Computed values

- Rb3TlO3 (space group C2/m, #12): DFT-r2SCAN nearest neighbours (Tl–O) 2.12 Å, nearest neighbours (Rb–O) 2.66 Å
- BaEr2Te4 (space group Pnma): r²SCAN+rVV10 band centre from the valence band top (filled shells, Te 5p) -2.06 eV
- C6H14Cl2MnN2O4 (space group P2_1, #4): r²SCAN+rVV10 electrons per atom (filled shells, N 2p) 4.0, band centre from the valence band top (filled shells, N 2p) -6.69 eV, electrons per atom (filled shells, H 1s) 0.5, band centre from the valence band top (filled shells, H 1s) -6.53 eV, electrons per atom (filled shells, Mn 3d) 5.2, band centre from the valence band top (filled shells, Mn 3d) -1.60 eV
- BaScPt (space group P4/nmm, #129): r²SCAN+rVV10 width of hyperbolic range 0.00 eV, mean interband ε2 from 800 to 2500 nm 25